DFT results

Formula  Method  Remark  Result
NiGe (001) on an α-W (110) substrate  r²SCAN+rVV10  -  interface separation energy 3.76 J m-2; d_min (film–substrate) 2.49 Å; work function difference (film minus the substrate) -0.384 eV
Fd-3m C(100) on P4/nmm LaCuOS(001)  r²SCAN+rVV10  -  interface separation energy 2.77 J m-2; d_min (film–substrate) 1.89 Å
interface of GaAs with Al0.375Ga0.625As0.75P0.25, strained to GaAs (001)  HSE06 + SOC  -  conduction band step from the first layer to the second layer 0.281 eV; valence band step from the second layer to the first layer 0.293 eV; calculated bandgap of the first layer 1.30 eV; calculated bandgap of the second layer 1.88 eV
bilayer of TaFe2Te2  r²SCAN+rVV10  this method failed a lab check: work of separation  separation work 0.370 J m-2